[r2SCAN+D3(BJ)] hexagonal Sc3GaC (P63/mmc): E_f = -0.7 eV atom⁻¹
[r2SCAN] monoclinic Nb5Ti (C2/m): lowest ω_opt(Γ) (< 0 if imaginary) = 103.4 cm^-1